Within PBEsol, rock-salt aluminum arsenide (under biaxial strain of -3% in the (001) plane) (remark: doubtful) is found to have an E<sub>strain</sub> of 24.57 meV per atom. Cu<sub>2</sub>As<sub>2</sub>O<sub>7</sub> (copper pyroarsenate) (space group C2, no. 5) (+2% biaxial (100) strain at constant perpendicular cell length) was studied in SevenNet-l3i5 (machine-learned potential) (remark: not the ground state), where its E<sub>strain</sub> equals 5.973 meV per atom and its mean in-plane stress (negative in compression) equals 3.489 GPa. beta-FeB (space group Pnma) (-2.25% biaxial strain in the (001) plane) was studied in PBE (remark: doubtful), where its E<sub>strain</sub> equals 13.55 meV per atom. LiSbS2 (space group C2/c) (+0.8% uniaxial strain along [010]) was studied in SevenNet-0 (machine-learned potential), where its E<sub>strain</sub> equals 0.114 meV per atom and its applied uniaxial stress (σ > 0 for tension) equals 0.193 GPa. Sn<sub>3</sub>Ge<sub>5</sub> (space group P3m1, no. 156) (+1% strain applied along the [1-100] axis) was studied in PET-OMat-S+D3(BJ) (machine-learned potential), where its E<sub>strain</sub> equals 0.617 meV per atom and its applied uniaxial stress (σ > 0 for tension) equals 0.733 GPa. ZrBr3 (space group P63/mcm) (+2.4% biaxial strain in the (11-20) plane) was studied in r2SCAN+D3(BJ), where its E<sub>strain</sub> equals 5.428 meV per atom and its mean in-plane stress (negative in compression) equals 1.200 GPa. Within HSE06, CdMgSn<sub>2</sub>O<sub>6</sub> (space group R3, no. 146) (under biaxial strain of +2.4% in the (11-20) plane) (remark: doubtful: it includes the strain energy of another functional's geometry) is found to have an E<sub>strain</sub> of 20.72 meV per atom. Within PET-OMat-S (machine-learned potential), stannite copper manganese tin sulfide (space group I-42m, no. 121) (under biaxial strain of -1.5% in the (100) plane) is found to have an E<sub>strain</sub> of 1.835 meV per atom and a mean in-plane stress (negative in compression) of -0.953 GPa.